Q: What does PBEsol give for NaCdPO4 (I-4) (+1.5% biaxial strain in the (100) plane) (remark: without LO-TO splitting)?
A: The maximum zone-center phonon frequency (no LO-TO splitting) is 991 cm^-1.

Q: What does HSE06 give for Nb₃CoIr₂Al₆ (No. 65)?
A: The formation energy from the elements is -0.67 eV per atom.

Q: What does DD-r2SCANH give for MoSTe (No. 8) (under uniaxial strain of +3% in the [010] direction)?
A: The calculated bandgap is 1.04 eV.

Q: What does r2SCAN give for GaAlPBi (No. 25)?
A: The average volume per atom is 25.6 Å3/atom.

Q: What does HSE06 give for gallium tantalate (GaTaO₄) (No. 65) (under uniaxial strain of +3% in the [010] direction)?
A: The length of lattice vector a is 6.472 Å, the unit cell dimension b is 6.895 Å, the unit-cell parameter c is 3.000 Å, the theoretical density is 7.808 g/cm³, the average nearest-neighbor distance ⟨d_NN⟩ is 1.970 Å and the minimum first-shell coordination distance d_min of O is 1.957 Å.

Task: estimate the PET-MAD-S 1.6+D3(BJ) (machine-learned potential) result for SiAsS (No. 2) (under uniaxial strain of -1.2% in the [100] direction).
Answer: lowest optical phonon frequency at Γ (imaginary shown as negative) 104.3 cm^-1

Q: What does PBEsol give for Hg8SeTe7 (P-42m)?
A: The single-crystal elastic constant C44 is 20.53 GPa, the Voigt-Reuss-Hill Poisson ratio ν_VRH is 0.354, the polycrystalline longitudinal sound velocity is 2.789 km/s, the transverse acoustic velocity v_T in polycrystalline form is 1.325 km/s and the Debye characteristic temperature from elastic data is 137.3 K.

Task: estimate the PBEsol result for C54 titanium disilicide (No. 70) (under uniaxial strain of +2.4% in the [100] direction).
Answer: lowest optical phonon frequency at Γ (imaginary shown as negative) 174.7 cm^-1